| Compound | Space group | Theory | Remark | Result |
|---|---|---|---|---|
| orthorhombic ZrReMn | Imma | PBE | - | site magnetic moment (max.) 1.63 Bohr magnetons; μ0M 0.34 T; absolute DOS spin polarization at EF 32 %; min(E_non-FM) − EFM 10 meV per magnetic atom |
| hexagonal Ho3FeAl3Si2 | P-62m | PBE | 4f moments left out | site magnetic moment (max.) 0.94 Bohr magnetons; μ0M 0.00 T; absolute DOS spin polarization at EF 0.0 %; min(E_non-FM) − EFM -13 meV per magnetic atom |
| triclinic Cu2ZnTcO6 | P-1 | r2SCAN | - | site magnetic moment (max.) 0.59 Bohr magnetons; min(E_non-FM) − EFM -1 meV per magnetic atom |
| orthorhombic Co(NH2)2 | Ibam | r2SCAN+rVV10 | - | site magnetic moment (max.) 2.21 Bohr magnetons; μ0M 0.00 T; min(E_non-FM) − EFM -145 meV per magnetic atom |
| TiMoPd6 | P63/mmc | r2SCAN | - | site magnetic moment (max.) 1.65 Bohr magnetons; μ0M 0.21 T; absolute DOS spin polarization at EF 53 %; min(E_non-FM) − EFM 66 meV per magnetic atom |
| Mn(SO4)F | C2/c | r2SCAN | - | site magnetic moment (max.) 3.32 Bohr magnetons; μ0M 0.00 T; min(E_non-FM) − EFM -3 meV per magnetic atom |
| cubic Cs2CdTcBr6 | Fm-3m | r2SCAN | - | site magnetic moment (max.) 3.76 Bohr magnetons; μ0M 0.00 T; min(E_non-FM) − EFM -83 meV per magnetic atom |
| monoclinic CaFe2S4 | C2/c | r2SCAN | - | site magnetic moment (max.) 3.32 Bohr magnetons; μ0M 0.00 T; min(E_non-FM) − EFM -520 meV per magnetic atom |
| Ba3NiOs2O9 | P-3m1 | r2SCAN+U | - | site magnetic moment (max.) 1.75 Bohr magnetons; μ0M 0.00 T; min(E_non-FM) − EFM -293 meV per magnetic atom |
| orthorhombic BaCo2O4 | Cmce | r2SCAN+U | - | site magnetic moment (max.) 2.72 Bohr magnetons; μ0M 0.00 T; min(E_non-FM) − EFM -221 meV per magnetic atom |
| orthorhombic Cr3IrO8 | Cmmm | r2SCAN | - | site magnetic moment (max.) 1.90 Bohr magnetons; μ0M 0.50 T; absolute DOS spin polarization at EF 94 %; min(E_non-FM) − EFM 55 meV per magnetic atom |
| orthorhombic MnB2O4 | Ama2 | r2SCAN+U | - | site magnetic moment (max.) 4.27 Bohr magnetons; μ0M 0.00 T; min(E_non-FM) − EFM -7 meV per magnetic atom |